Simulation summary

cubic Fe1 Ir2 Mg1 (space group Fm$\bar{3}$m, cubic), neutral iridium-on-magnesium antisite (Ir$_{Mg}$), 32-atom cell | r2SCAN | D(E) averaged from about 0.4 eV below to about 0.4 eV above E$_F$ 0.413 states/eV per atom | spin polarisation in the vicinity of the Fermi level 30.08 % | net spin magnetic moment per cell 35.13 μB | largest on-site spin moment 3.486 μB
orthorhombic Ca1 Cu1 Sc1 Se3 (space group Cmcm, orthorhombic) | HSE03 | theoretical maximum gap around the Fermi energy 1.375 eV | theoretical highest occupied to lowest unoccupied eigenvalue gap 1.375 eV
orthorhombic ordered Sn$_{0.375}$Ge$_{0.625}$ (space group Fmm2, orthorhombic), antimony incorporated on the germanium sublattice (Sb$_{Ge}$) (site 2 of 3), 1 in 20 | r2SCAN | D(E) averaged from about 0.4 eV below to about 0.4 eV above E$_F$ 0.135 states/eV per atom
monoclinic Br4 I2 K2 Te1 (space group C2/m, monoclinic), neutral iodine-on-tellurium antisite (I$_{Te}$), 36-atom cell | r2SCAN | net spin magnetic moment per cell 1 μB | largest on-site spin moment 0.317 μB